Simulation summary

At the EAM (force field) level, Co6PtNi (space group C2/m) shows a lowest optical phonon at the zone centre (negative if imaginary) of 95.32 cm⁻¹.

According to MACE-MPA-0 (machine-learned potential), orthorhombic Ti₄Zr₂NbScAs₄ (space group Amm2) has a lowest optical phonon at the zone centre (negative if imaginary) of 73.80 cm⁻¹.

At the HSE12 level, ZrCu4Mg (space group F-43m) shows a lowest optical phonon at the zone centre (negative if imaginary) of 107.2 cm⁻¹.

According to rev-vdW-DF2, hexagonal Ga₂TeSe (space group P6₃mc) (+1.6% biaxial strain in the (0001) plane, other dimensions held) has a lowest optical phonon at the zone centre (negative if imaginary) of 20.73 cm⁻¹.

According to PBEsol, monoclinic CrGeF₄ (space group C2/c) (remark: not the ground state) has a lowest optical phonon at the zone centre (negative if imaginary) of -161.6 cm⁻¹.

At the PET-OMat-S (machine-learned potential) level, TaRu2CrN4 (space group R3m) shows a lowest optical phonon at the zone centre (negative if imaginary) of -47.57 cm⁻¹.

According to PET-OMat-S (machine-learned potential), Y2Ag2In3 (space group C2/m) has a lowest optical phonon at the zone centre (negative if imaginary) of 55.83 cm⁻¹.

At the PET-OMat-S (machine-learned potential) level, Sc5Ag4Cd (space group P4/mmm) shows a lowest optical phonon at the zone centre (negative if imaginary) of 47.08 cm⁻¹.